Calculated properties

Task: estimate the r2SCAN result for Al₂O₃ (space group R-3c, #167) (corundum crystal structure, unconfined compression parallel to [0001], other σij = 0) (remark: past the first instability in r2SCAN).
Answer: ε_trans along [2-1-10] at ε_axial = −24% 7.2 %, ε_trans along [2-1-10] at ε_axial = −26% 8.0 %, ε_trans along [2-1-10] at ε_axial = −28% 9.0 % and ε_trans along [2-1-10] at ε_axial = −30% 9.8 %

Task: estimate the r2SCAN+rVV10//rev-vdW-DF2 result for the bond scission of adsorbed CHCHO that gives C₂H₂* and O* on platinum (111) (remark: not checked against measurements).
Answer: energy change of the surface reaction, each species adsorbed on its own 0.22 eV

Q: What does HSE06 give for a single H2O inserted into amorphous In-Ga-Zn oxide (4:1:1 cation ratio) as an intact molecule or an OH pair (at a site beside a void where it rests at charge 0 as two hydroxyls, with O bonded to In at 2.17 Å, In at 2.22 Å, In at 2.26 Å, and O bonded to In at 2.24 Å, In at 2.24 Å) (remark: a learned potential made the glass; not checked against measurements, and a related check on crystals missed; one site in one model; includes a lasting rearrangement of the glass)?
A: The ΔE(molecule → 2 OH) is -0.24 eV.

Task: estimate the LAK on r2SCAN geometries result for a Zn atom (neighbours O at 1.89, 1.99, 2.06 and 2.09 Å; nearest metal In at 2.99 Å; 3.25 Å from the defect) at an O vacancy holding two H (charge +1; as two H on metals; the missing O was bonded to 2 In and 2 Zn; nearest metals Zn at 1.8 Å, Zn at 2.4 Å, In at 2.5 Å, In at 2.6 Å and Zn at 2.7 Å) in amorphous oxide of In and Zn in the atomic ratio 1:3 (remark: a learned potential made the glass; the structure isn't a minimum in HSE06; the isotropic part lacks core polarization; this form is never the stable one in HSE06).
Answer: ⁶⁷Zn isotropic hyperfine parameter A_iso -7.3 MHz, principal value of A(⁶⁷Zn) with the smallest magnitude -6.4 MHz, ⁶⁷Zn HFC tensor principal value of intermediate magnitude -7.2 MHz and largest-magnitude principal value of the ⁶⁷Zn hyperfine tensor -8.2 MHz

Task: estimate the LAK on r2SCAN geometries result for an O atom (bonded to 1 Ga and 2 Zn; to 2 Ga and 2 Zn without the defect; 2.14 Å from the defect) at an O vacancy (charge +2; the missing O was bonded to 1 In, 1 Ga and 2 Zn; nearest metals Zn at 2.1 Å, Zn at 2.1 Å, In at 2.4 Å, Ga at 2.6 Å and In at 3.0 Å) in amorphous multicomponent oxide with In, Ga and Zn cations in a mole ratio of 2:1:3 (remark: such values missed their lab check; a learned potential made the glass).
Answer: oxygen-17 quadrupolar coupling C_Q 4.35 MHz

Q: What does optB88-vdW//rev-vdW-DF2 give for the reaction CH2CH(CH2)O* → CH2CHCH2* + O* on Rh(211) (remark: the same calculation in rev-vdW-DF2 missed its lab check)?
A: The reaction barrier measured from the adsorbed reactant is 0.31 eV.

Task: estimate the HSE06 result for a S-for-N substitution (S_N) in AlN (lowest-energy configuration for each charge state) (remark: not checked against measurements).
Answer: V_rel (q = 0) 14.5 Å3, dE_f/dε for biaxial strain in the (001) plane, tension positive, q = 0 -241 meV/%, strain derivative of the defect formation energy for uniaxial stress along [100] (tensile strain positive), charge state 0, minimum over defect orientations -90 meV/% and dE_f/dε for uniaxial stress ∥ [100] (ε > 0 in tension, q = 0, max. over orientations) -77 meV/%

Q: What does transition-state theory on ωB97M-V//r2SCAN+rVV10 give for the reaction Ge-H* + BuSH → Ge-SBu* + H2 (BuSH = butanethiol) on Ge(100)-(2×1):H with one H per dimer atom (cell footprint 1.28 nm², gas pressure set to 10 Pa) (remark: r2SCAN+rVV10 missed its lab check on sticking probabilities)?
A: The Arrhenius activation energy of the reaction from the adsorbed state at 250 °C is 2.09 eV, the log10[k(250 °C)/s⁻¹] for the adsorbed precursor state reacting is -7.9, the common logarithm of the rate coefficient for the reverse process (per second) at 250 °C is -12.1 and the log10 of the reaction probability per surface collision at 250 °C is -20.8.

Q: What does DD-r2SCAN give for interstitial Ir in 4H-SiC (space group P63mc) (net spin 1 μB at charge 0 and 0 μB at charge -1) (remark: such barriers missed their lab check, and real ones can be far lower)?
A: The Eb,n (classical, CC diagram, q = 0 before capture) is 0.44 eV, the Marcus activation energy for electron capture by the defect in charge state 0 is 0.30 eV and the Marcus barrier height for hole trapping at the defect with charge -1 is 1.15 eV.

Q: What does ωB97M-V//ωB97X-D3(BJ) give for gaseous NiClBr (name: bromochloronickel)?
A: The ground-state spin multiplicity (2S + 1) is 3.

Q: What does harmonic transition-state theory on rev-vdW-DF2 give for the reaction Mo((CH3)3CN)2(CH3NCH2)(N(CH3)2)* → Mo((CH3)3CN)2(N(CH3)2)* + CH3NCH2* on Mo/N-terminated β-Mo2N(001) (remark: this method missed its lab check on barriers; the program warned about an electronic state; no saddle, and the path may rise further)?
A: The log10 of the forward rate constant in s⁻¹ at 200 °C is 11.5, the log10 of the forward rate constant in s⁻¹ at 300 °C is 11.7, the log10 of the forward rate constant in s⁻¹ at 400 °C is 11.9 and the log10(k_rev/s⁻¹) at 300 °C, per site at unit coverages is 4.0.

Task: estimate the PBE0-D3(BJ) result for the gas-phase reaction Al(N(CH3)2)2(CH3O) → AlH(N(CH3)2)2 + HCHO (remark: not checked against measurements).
Answer: reaction enthalpy at 298 K 213.3 kJ mol⁻¹ and ΔS at 298 K and 1 bar 147 J/(mol K)

Task: estimate the PBEsol on HSE06 geometries result for interstitial N in β-Si3N4 (space group P63/m) (charge 0, spin 1/2, about Cs symmetry, nucleus: Si with 4 N at 1.68 to 1.71 Å, 1.68 Å from the atom with the most spin).
Answer: integrated spin magnetization in the atom's Voronoi volume 0.029 electrons

Task: estimate the DD-r2SCAN + one-dimensional multiphonon theory with HSE06 coupling result for Rh on Ga's site in InGaZnO4 (space group P2/m) (with its cations ordered, net spin 0 μB at charge +2 and 1 μB at charge +1) (remark: a lower electronic state was found; from an extrapolated curve; other routes probably dominate; depends on where the coupling is taken; such values missed their lab check badly, and real capture can be far faster).
Answer: direct MPE electron capture cross section at 300 K (initial charge +2) 1.6e-22 cm²

Task: estimate the PBEsol on rescaled r2SCAN geometries result for a free-standing wire, 0.48 nm across and running along [110], of Ag (space group Fm-3m, #225) (3 atoms in one repeat length).
Answer: N(EF) 0.540 states/(eV atom)

Task: estimate the PBEsol on rescaled r2SCAN geometries result for a free-standing (110) nanofilm (thickness 1.3 nm) of Al₃Sc (space group Pm-3m, #221) (9 atomic layers thick, Al-terminated top and bottom, current in the [001] direction at 300 K) (remark: not checked against measurements).
Answer: Sharvin conductance per unit width 10.5 G₀/nm, ballistic conductance per unit cross-sectional area 0.625 ×10¹⁵ S/m², specific ballistic conductance (G/A) divided by its bulk value 1.07 and conductivity ratio σ/σ_bulk assuming equal, constant relaxation times 0.812

Task: estimate the transition-state theory on CCSD(T)//PBE0-D3(BJ) result for the gas-phase reaction HfI4 + H2S → HfI3(SH) + HI (remark: not checked against measurements; the barrier from the reactants' complex may be much higher).
Answer: log10 of the pseudo-first-order rate coefficient (s⁻¹) at 200 °C under 100 Pa of the co-reactant -4.9, log10 of the pseudo-first-order rate coefficient (s⁻¹) at 300 °C under 100 Pa of the co-reactant -3.5 and log10 of the pseudo-first-order rate coefficient (s⁻¹) at 400 °C under 100 Pa of the co-reactant -2.4

Task: estimate the ωB97M-V/SMD//B3LYP-D4 with no outer waters and a literature proton hydration energy result for [In(H₂O)₆]³⁺(aq) ⇌ [In(OH)(H₂O)₅]²⁺(aq) + H⁺(aq) (remark: this method missed its lab check; the method's mean absolute error on like measurements is 4.1 log units).
Answer: pK_a at 25 °C -2.3 and ΔG° of reaction at 25 °C -13.0 kJ mol⁻¹

Task: estimate the PBEsol result for polar orthorhombic Hf₀.₅Zr₀.₅O₂ (space group 29) with a cation-site Sn fraction of 6.25% (single-domain (001) epitaxial film at 0% in-plane biaxial strain, single Hf₁₅Zr₁₅Sn₂O₆₄ SQS, 1 ∥ long axis, 3 ∥ polarization defined relative to the fluorite phase) (remark: not checked against measurements).
Answer: elastic tensor component C44 86 GPa, elastic tensor component C55 82 GPa and elastic tensor component C66 124 GPa

Q: What does r2SCAN give for Ag at the Σ7 [0001] symmetric tilt grain boundary with (21-30) boundary plane in hcp Ru (substitutional at Ru site, 1.64 solute atoms/nm²)?
A: The nearest-neighbour Ag–Ru spacing (minimum) is 2.72 angstrom, the Bader charge of the Ag solute is -0.02 e and the expansion normal to the boundary relative to the clean boundary is 0.06 angstrom.

Task: estimate the PBE0-D4//rev-vdW-DF2 result for the sublimation 1/2 Al2(C12H27O4Si)2(Me)4(s) → AlC14H33O4Si(g) (C12H27O4Si has SMILES CC(C)(C)O[Si]([O-])(OC(C)(C)C)OC(C)(C)C) (molecular crystal, space group Pnn2, 2 formula units per primitive cell) (remark: the same calculation in rev-vdW-DF2 missed its lab check on differences between like compounds).
Answer: static sublimation energy without vibrational contributions 153.3 kJ mol⁻¹ and sublimation enthalpy at 298 K, estimated as the static lattice energy magnitude minus 2RT 148.4 kJ mol⁻¹

Task: estimate the r2SCAN+rVV10 result for Hf₀.₅Zr₀.₅O₂:(Ga,Nb) in the polar Pca2₁ phase, on 12.5% and 12.5% of cation sites respectively (σ = 0, Hf₁₂Zr₁₂Ga₄Nb₄O₆₄ SQS (one configuration), monodomain, direction 1 = longest axis, direction 3 = +P defined from the fluorite structure) (remark: not checked against measurements; uncertain, as one strain is very soft).
Answer: piezoelectric strain constant d31 -13.3 pm/V, piezoelectric strain constant d32 -3.3 pm/V, piezoelectric strain constant d15 -8.6 pm/V and piezoelectric strain constant d24 12.3 pm/V

Q: What does CCSD(T)//ωB97X-D3(BJ) give for the gas-phase electron-impact dissociative ionization Mo(CO) + e⁻ → CO⁺ + Mo + 2e⁻ (remark: not checked against measurements)?
A: The thermochemical onset at 0 K is 14.30 eV.

Task: estimate the r2SCAN-D4//PBE0-D3(BJ) result for the gas-phase reaction AlCl3(NCMe) → AlCl3 + MeCN (NCMe: acetonitrile) (remark: this method missed its lab check).
Answer: bond dissociation enthalpy (BDE) at 298 K 122.8 kJ mol⁻¹